compound; space group; system; functional; remark; result
initially bare α-Al2O3(0001), after replacing 2.9 O per nm² by S; -; reaction O(surface) + H2S(g) → S(surface) + H2O(g), 1.37 nm² cell; r2SCAN+rVV10; "not checked against measurements; a rebuilt layer, which a real surface needn't reach"; "average reaction energy from zero to this coverage 0.72 eV; mean differential reaction energy over the coverage step from 0.7 per nm² to this coverage 0.36 eV"
interfacial Si at coincident Ir(111)/w-AlN(0001̄) (N-terminated); -; one solute atom per 0.77 nm², matched at 4:3 surface cells, rotated by 30°, AlN strained by 1% and 1%; DFT-r2SCAN; "not checked against measurements; an idealized interface, with no sites tried inside the AlN"; energy change on moving the solute from a substitutional site in bulk Ir to the most stable segregation site -1.16 eV
amorphous In-Ga oxide (In:Ga = 1:5); -; "O atom (bonded to 1 In and 2 Ga; 2.72 Å from the defect) at interstitial H (charge -1; as H on metal; nearest metals Ga at 1.6 Å, In at 2.3 Å, Ga at 3.0 Å, In at 3.1 Å and Ga at 3.2 Å)"; LAK on r2SCAN geometries; "such values missed their lab check; a learned potential made the glass; usually not the lowest form at this charge"; C_Q(¹⁷O) 5.34 MHz
ferroelectric orthorhombic HfO₂; -; pair made of Si incorporated on the Hf sublattice and a vacant O site, charge -1, spin 1/2, on the O site with 3 Hf at a mean 2.10 Å, about C1 symmetry, nucleus: O with 3 Hf at 2.08 to 2.12 Å, 2.73 Å from the atom with the most spin; r2SCAN on HSE06 geometries; the electron may be partly the host's own; "electric quadrupole interaction constant eQV_zz/h of O-17 -1.46 MHz; ∫(ρ↑ − ρ↓) dV over the atom's Voronoi cell 0.035 electrons"
HfC; Fm-3m; In migration by the vacancy mechanism, on Hf's site, paired with a vacancy of Hf, rich limits set by the pure elements or spontaneous vacancies, ignoring other compounds; PBEsol on r2SCAN geometries; "the same calculation in r2SCAN missed its lab check; a lower resting form isn't counted; a lower path may be missing; diffusion in real samples may be far faster"; "diffusion activation energy at the equilibrium vacancy concentration under Hf-rich conditions 11.23 eV; diffusion activation energy at the equilibrium vacancy concentration under C-rich conditions 10.01 eV"
beta-Ga₂O₃; C2/m; S incorporated on the O sublattice, on the O site with 3 Ga neighbours at a mean 1.91 Å, net spin 1 μB at charge +1 and 0 μB at charge 0; DFT-r2SCAN; "one charge is never the lowest (negative U); such energies were too low in their lab check"; photon energy of vertical emission on electron capture at charge +1, if radiative 1.79 eV
a (001) superlattice of perovskite SrTiO3 and SrZrO3; -; 1 and 3 cation planes in turn, stress-free, space group Pc, pseudocubic axes a ≤ b; DFT-PBEsol; "not checked against measurements; omits the quantum motion that keeps real SrTiO3 non-polar"; "polar displacement parallel to a averaged over titanium sites 0.156 Å; average polar shift of Ti in the b direction 0.156 Å; mean polar off-centring of titanium along the c axis 0.004 Å"
W2N; I41/amd; free-standing 1.18 nm thick (001) film, 18 atomic layers, both faces W-terminated and cut 0.14 Å above the next N layer, 300 K, current along the more conductive in-plane <100> axis; PBEsol + non-self-consistent spin-orbit coupling on rescaled r2SCAN geometries; not checked against measurements; "conductance per unit width in the ballistic limit 11.3 G₀/nm; ballistic Landauer conductance per cross-sectional area G/A 0.746 ×10¹⁵ S/m²; ballistic conductance per area normalized to the bulk value 0.838; CRTA conductivity divided by the bulk value at identical τ 0.666"